[GGA-PBEsol] WMoN2 in Pmc21, +3% biaxial strain in the (100) plane: electronic density of states near the Fermi level (within about 0.2 eV) = 0.491 states/eV per atom, energy relative to the unstrained structure = 40.62 meV atom⁻¹, mean biaxial stress (tension positive) = 20.95 GPa
[r²SCAN] In3GaP4 in I-42m: electronic density of states near the Fermi level (within about 0.2 eV) = 0.276 states/eV per atom
[GGA-PBE] PdNiAl4 in P4/mmm: electronic density of states near the Fermi level (within about 0.2 eV) = 0.458 states/eV per atom
[GGA-PBEsol] Co2NiCu in Imm2: electronic density of states near the Fermi level (within about 0.2 eV) = 1.093 states/eV per atom, Fermi velocity averaged over the Fermi surface = 2.565 10⁵ m/s, spin polarization near the Fermi level = -71.29 %, largest local spin magnetic moment μ_spin = 1.627 Bohr magnetons